* monoclinic NaLiTaNbO6 (C2), ε_biax = +1% in the (100) plane: HSE06@PBE calculated min. direct gap 5.934 eV
* tetragonal NaLiCl2 (P4/mmm), ε_biax = -1.5% in the (001) plane: B3LYP calculated min. direct gap 7.255 eV
* cubic ZnCdIn4O8 (F-43m): HSE06@PBE calculated min. direct gap 2.503 eV
* GeSb2Te4, nanosheet: HSE06 calculated min. direct gap 1.069 eV